{"compound": "β-silicon nitride", "system": "Ti incorporated on the Si sublattice, charge -1, spin 1/2, about Cs symmetry, nucleus: N with 2 Si at 1.67 to 1.68 Å and 1 Ti at 1.93 Å, 1.93 Å from the atom with the most spin, mean of 2 alike", "method": "DD-PBE0 on HSE06 geometries", "isotropic ¹⁴N hyperfine coupling a [MHz]": -4.06, "axial ¹⁴N hyperfine coupling b (A∥ = a + 2b) [MHz]": -0.66, "quadrupole coupling eQVzz/h of ¹⁴N [MHz]": 1.30, "net spin on the atom (in its Voronoi cell) [electrons]": 0.015}
{"compound": "2H-aluminum nitride", "system": "N vacancy complexed with an Al vacancy, charge +1, spin 1/2, about C1 symmetry, nucleus: N with 4 Al at 1.88 to 1.90 Å, 2.91 Å from the atom with the most spin, the lower in isotropic coupling's size of 2 such", "method": "PBEsol on HSE06 geometries", "isotropic ¹⁴N hyperfine coupling a [MHz]": 2.39, "axial ¹⁴N hyperfine coupling b (A∥ = a + 2b) [MHz]": 1.89, "quadrupole coupling eQVzz/h of ¹⁴N [MHz]": -0.07, "net spin on the atom (in its Voronoi cell) [electrons]": 0.035}